We ran r2SCAN meta-GGA on an extra Cl atom in amorphous W4N (mean over cells) (remark: not checked against measurements; a most stable site has a host atom moved to another place, and a lower one may have been missed; an unconverged hop may be higher; a learned potential made the glass) and found that its ZPVE correction to the diffusion activation energy is -0.01 eV.

When Cu interstitial near the amorphous HfO$_2$/amorphous In$_3$GaZn$_2$O$_8$ interface (in a-In$_3$GaZn$_2$O$_8$, 0.5 Å from interface 2, bonded to 4 O + 1 Zn for q = +3 and 2 O + 1 Zn for q = +1) is calculated with HSE06 hybrid DFT (remark: one site in one model), the net spin moment of the cell at charge +2 is 1 μ_B, the minimum bond length at the Cu atom (Cu–O bond), charge state +2 is 1.850 angstrom, the IAO partial charge on Cu (charge state +2) is 1.26 e and the highest Hirshfeld atomic spin density, on Cu, q = +2 is 0.71 μ_B.

We ran HSE06 on r2SCAN geometries on an In atom (bonded to 4 O and 1 H; to 5 O without the defect; 2.17 Å from the defect) at an O vacancy holding two H (charge +2; as one H on metal and a hydroxyl; the missing O was bonded to 2 In and 1 Ga; nearest metals Ga at 1.8 Å, In at 2.3 Å, In at 2.4 Å, Zn at 3.4 Å and Zn at 3.7 Å) in amorphous In-Ga-Zn-O (In:Ga:Zn = 5:1:6) (remark: such values missed their lab check, which had only other elements; a learned potential made the glass) and found that its ¹¹⁵In C_Q is -356 MHz.

We ran ωB97M-V/SMD//B3LYP-D4 on aqueous acid attack by H$_3$O⁺ on cluster-modeled SiO$_2$ (Si(OSiH$_3$)(OH)$_2$-OSiH$_3$) with hydrolytic Si-O bond rupture (plus 2 explicit H2O, etchant conc. 1 M, proceeding associatively) (remark: this method missed its lab check; the change with temperature is unreliable; probably too high, as the hydronium must stay beside the bond) and found that its ΔG‡ at 80 °C (maximum rise in G from the reactants or any prior minimum) is 92.7 kJ/mol, its decadic logarithm of the Eyring–Polanyi rate per bond in s⁻¹ at 80 °C with etchant at 1 mol dm⁻³ is -0.8, its ΔG‡ at 160 °C (maximum rise in G from the reactants or any prior minimum) is 107.0 kJ/mol and its decadic logarithm of the Eyring–Polanyi rate per bond in s⁻¹ at 160 °C with etchant at 1 mol dm⁻³ is 0.0.

When the decomposition of surface-bound HCHO to surface-bound CH$_2$ and O on Mo(110) with 2.9 coadsorbed (CH$_3$)$_3$CN per nm² (1.75 nm² of surface per periodic cell) is calculated with harmonic transition-state theory on rev-vdW-DF2 (remark: this method missed its lab check on clean surfaces' barriers), the log10 of the forward rate coefficient in s⁻¹ at 200 °C is 9.0, the log10 of the forward rate coefficient in s⁻¹ at 300 °C is 9.8, the log10 of the forward rate coefficient in s⁻¹ at 400 °C is 10.3 and the base-10 logarithm of the per-site reverse rate constant in s⁻¹ at 300 °C and unit coverages is -6.4.

We ran r2SCAN+rVV10 on wurtzite-structure ZnO containing 25 at.% sodium and 25 at.% boron relative to total cations (cell and ions relaxed to zero stress, single Zn$_{24}$Na$_{12}$B$_{12}$O$_{48}$ SQS cell) and found that its (Z*$_{11}$ + Z*$_{22}$)/2 of Zn, mean, with axis 3 along c is 2.01 e, its average Born effective charge of Zn along the c axis is 2.03 e, its (Z*$_{11}$ + Z*$_{22}$)/2 of Na, mean, with axis 3 along c is 1.04 e, its average Born effective charge of Na along the c axis is 1.09 e, its (Z*$_{11}$ + Z*$_{22}$)/2 of B, mean, with axis 3 along c is 2.30 e and its average Born effective charge of B along the c axis is 2.11 e.

We ran B2GP-PLYP-D3(BJ)//ωB97X-D3(BJ) on the gas-phase ion-pair formation e⁻ + Mg(SiMe3)Cl → MgCl⁻ + SiMe3⁺ + e⁻ (remark: not checked against measurements) and found that its thermodynamic threshold energy at 0 K is 7.06 eV.

When Co(tmeda)Cl$_2$* + SiCl$_3$* -> Co(tmeda)Cl* + SiCl$_4$* on the Co/Si-terminated (110) surface of CoSi$_2$ (tmeda: tetramethylethylenediamine) is calculated with RPBE//rev-vdW-DF2 (remark: this method puts whole depositions too far uphill), the ΔE$_{rxn}$ (species adsorbed separately) is -0.32 eV.

We ran B3LYP-D4/C-PCM on the third transition state in the aqueous cleavage of the B-O bond of B(OH)2-OPO(OH)2 (a cluster model of borophosphosilicate glass) by H3PO4 (3 further explicit waters, etchant at 1 mol/L, associative path; at this point: B-O breaks and H transfer) and found that its B–O(leaving group) distance is 1.995 angstrom and its magnitude of the imaginary wavenumber is 202 1/cm.

We ran r2SCAN on HSE06 geometries on C on Si's site next to interstitial K in alpha-quartz SiO2 (space group P3221) (charge 0, spin 1/2, about C1 symmetry, nucleus: O with 1 C at 1.37 Å, 1 Si at 1.64 Å and 1 K at 2.48 Å, 1.37 Å from the atom with the most spin) (remark: in a test radical the isotropic part was over 25% off the all-electron value) and found that its a$_{iso}$(¹⁷O) is -20.2 MHz and its A$_{dip}$(¹⁷O) (A∥ = A$_{iso}$ + 2A_dip) is -16.6 MHz.

When the second transition state in the aqueous cleavage of the Si-N bond of Si(NHSiH3)2(OH)-NHSiH3 (a cluster model of silicon nitride) by water (helped by acetic acid) (3 further explicit waters, etchant at 1 mol/L, associative path; at this point: Si-N breaks) is calculated with ωB97M-V/SMD//B3LYP-D4, the Si-N WBO (bond to leaving group) is 0.20, the net atomic charge of the silicon centre from intrinsic atomic orbitals is 1.78 e and the IAO charge on the leaving N is -0.98 e.

We ran rev-vdW-DF2 on r2SCAN+rVV10 geometries on the reaction Si-H + NH3 → Si-NH2 + H2 of one molecule with one Si-H bond in a-Si:H with C_H = 10 at.% (simulation cell: H$_{12}$Si$_{108}$) (one 1.51-Å bond chosen because its product lies low, the Si under attack bonded to 1 H and 3 Si, the departing H to 1 Si) (remark: not checked against measurements; a learned potential made the glass; some cells of the glass have a lower form) and found that its energy of the unreacted molecule adjacent to the bond vs. the isolated molecule and guest-free glass is 0.05 eV.